{"compound": "reduced-density amorphous InGaZnO4 (ρ = 5.53 g cm⁻³)", "system": "O atom (bonded to 1 In, 1 Ga and 1 Zn; 3.10 Å from the defect) at interstitial H (charge +1; as a hydroxyl; nearest metals Zn at 2.5 Å, Zn at 2.5 Å, In at 2.8 Å, Zn at 3.4 Å and In at 3.5 Å)", "method": "r²SCAN", "remark": "not checked against measurements; a learned potential made the glass; without the cell's charged background, about 0.2 eV higher per unit of positive charge; with the core hole its sign may differ", "initial-state O 1s binding-energy shift (relative to its element's mean in the defect-free film) [eV]": -0.45, "initial-state O 1s binding-energy shift (relative to the same atom without the defect) [eV]": 0.36}